First-principles data

With r2SCAN meta-GGA, we obtain for Cu2CdSiTe3S (Pc) an enthalpy of formation of -0.31 eV/atom.
With PET-OMAD-S (machine-learned potential), we obtain for Ag1 Au3 Bi4 Cs8 (#12) a transverse sound velocity vt of the polycrystalline aggregate of 0.667 km/s and a Debye characteristic temperature from elastic data of 64.72 K.
Calculations on YMoN3 (P21/m) with mBEEF yield a theoretical energy band gap of 1.54 eV.
Calculations on C3 Fe3 Hf1 Ru6 Ti2 (#12) with r2SCAN meta-GGA yield an enthalpy of formation of -0.20 eV/atom.
With r2SCAN meta-GGA, we obtain for Ge1 In7 Sr2 (#115) an average DOS within approximately ±0.4 eV of the Fermi level of 0.298 states/eV per atom.
With DFT (PBEsol), we obtain for the neutral Al vacancy (4-fold site) in Al3 Ga1 La2 Pd4 (#21) (30-atom cell) an average DOS within approximately ±0.4 eV of the Fermi level of 0.682 states/eV per atom.
With optB88-vdW, we obtain for the neutral Ge vacancy (5-fold site) in Ge3 La2 Pd4 Si1 (#115) (30-atom cell, from the pure elements) (remark: doubtful: it includes the strain energy of another functional's geometry) a ΔEf of 2.26 eV.
Calculations on Ca1 Pt7 Si2 Sr2 (#12) with DFT-LDA yield an average DOS within approximately ±0.4 eV of the Fermi level of 0.351 states/eV per atom.